formula, method, remark, per-path rate constant for interlayer exchange down the step at 25 °C [s⁻¹], per-path rate constant for interlayer exchange down the step at 100 °C [s⁻¹], per-path rate constant for interlayer exchange down the step at 250 °C [s⁻¹], per-path rate constant for interlayer exchange down the step at 400 °C [s⁻¹]
"Mo/Cu(100), single adatom at a close-packed step", transition-state theory on r2SCAN+rVV10, "this method missed its lab check on barriers; the adatom is metastable, as it's lower once it enters or rearranges the surface; the prefactor is assumed, and may be tenfold off", 3800, 230000, 2.4e+07, 3.2e+08